DFT results

formula, symmetry, case, method, remark, top optical phonon [cm⁻¹]
TiZr5C3, R3, -, SevenNet-0 (machine-learned potential), without LO-TO splitting, 585
La₆AsP₃Se₂, #5, "+2.4% biaxial strain in the (100) plane, other dimensions held", r2SCAN, without LO-TO splitting, 243
C15 Co₂La, -, -, r2SCAN, without LO-TO splitting, 212
RuLiF₆, #148, -, PET-OMat-S (machine-learned potential), without LO-TO splitting, 635
CaMgAgAuCd, C2221, -, r2SCAN, without LO-TO splitting, 234
ZnIr₃, #47, -, PBEsol, without LO-TO splitting, 212
Al₃NP₂, #186, at 7.5 GPa, r2SCAN, without LO-TO splitting, 794
Ti₂Pr₂O₅S₂, #139, -, PBEsol, without LO-TO splitting, 750
CrMoV₂, #216, "+3% biaxial strain in the (001) plane, other dimensions held", PET-OMat-S (machine-learned potential), without LO-TO splitting, 274
LaRhPb3, I4mm, -, PBEsol, without LO-TO splitting, 201
Na2LiAs, P63/mmc, -, PET-MAD-S 1.6+D3(BJ) (machine-learned potential), without LO-TO splitting, 340
barium hexafluorostannate, #225, -0.8% biaxial strain in the (001) plane, PET-MAD-S 1.6 (machine-learned potential), without LO-TO splitting, 599